Simulation summary

C10H17ON (space group P1) | DFT (r2SCAN) | band gap E_g neglecting spin-orbit coupling (r2SCAN): 5.74 eV
RbKPS4 (space group P21/m) | r²SCAN+rVV10 | V/N: 30 Å³ per atom